Within HSE06, rhombohedral KIrSe₂ in No. 166 is found to have a crystallographic density Dx of 7.067 g/cm³, an average nearest-neighbour interatomic distance of 2.704 Å, a unit-cell parameter a of 3.853 Å, a unit-cell edge length c of 21.34 Å and a mean bond length between the Se site and its 3 nearest neighbours of 2.523 Å.